Computed values

We ran DFT-r2SCAN on Sr$_4$In$_2$Zn$_6$Sn$_3$Ge$_5$ in #42 ((001)-plane biaxial strain: +1.5%) and found that its density of states within about 0.4 eV of the Fermi energy is 0.200 states/eV per atom, its strain energy is 3.837 meV per atom and its mean in-plane stress σ$_∥$ (positive = tensile) is 1.654 GPa.
We ran r2SCAN+SOC on Hf2Ti2IrCu in P4/mmm and found that its formation energy is -0.44 eV/atom.